Simulation summary

When an O atom (bonded to 1 Ga and 2 Zn; 3.27 Å from the defect) at an O vacancy holding one H (charge -1; as H on metal; the missing O was bonded to 1 In and 3 Zn; nearest metals Zn at 1.7 Å, In at 2.0 Å, Zn at 2.3 Å, Zn at 3.1 Å and Zn at 3.2 Å) in a-InGaZnO<sub>4</sub> (low density, 4.75 g/cc) is calculated with HSE06 on r2SCAN geometries (remark: such values missed their lab check; a learned potential made the glass; it may ionize in a larger cell; metals trap two of the electrons, and in HSE06 such forms are almost never as stable as charge +1), the quadrupole coupling C_Q of ¹⁷O is 4.86 MHz.